With PBEsol, we obtain for ScNiPd3In in R3m (on the lattice of GdNiPd3In) an avg. NN distance rNN of 2.696 Å and an average Sc-site bond length (16 nearest neighbors) of 3.096 Å. Calculations on Pb2GeTe3 in Immm (on the lattice of Sn2GeTe3) with r2SCAN yield an avg. NN distance rNN of 3.053 Å and an average Pb-site bond length (6 nearest neighbors) of 3.176 Å. With r2SCAN, we obtain for Co6Ag in C2/m (on the lattice of Co6Cu) an avg. NN distance rNN of 2.397 Å and an average Ag-site bond length (12 nearest neighbors) of 2.560 Å. With r2SCAN, we obtain for Sn₅SiGe₆ in P3m1 (biaxially strained by -3% in the (0001) plane, cell otherwise fixed) an avg. NN distance rNN of 2.509 Å, a d_min(Si–first shell) of 2.489 Å and a maximum first-shell bond length around silicon of 2.581 Å. With r2SCAN, we obtain for L12 PtNi₃ in Pm3̄m (under +3.6% shear between [110] and [001]) an avg. NN distance rNN of 2.530 Å, a d_min(Pt–first shell) of 2.530 Å and a maximum first-shell bond length around platinum of 2.595 Å. Calculations on Hf₅Ga₆ in Cmmm (in the unit cell of Ti₅Ga₆) with r2SCAN yield an avg. NN distance rNN of 2.564 Å and a mean first-shell distance ⟨R⟩ for the Hf site of 2.911 Å. Calculations on Pb₃Hg₂S₂Te₃ in Cm (uniaxial ε_[010] = +1.6%, ε⊥ = 0) with PBEsol yield an avg. NN distance rNN of 2.827 Å and a d_min(Te–first shell) of 2.746 Å. Calculations on Nb₄W₂CoAg in R3̄m (in the unit cell of Nb₄W₂CoCu) with r2SCAN yield an avg. NN distance rNN of 2.694 Å and an average Ag-site bond length (8 nearest neighbors) of 2.795 Å.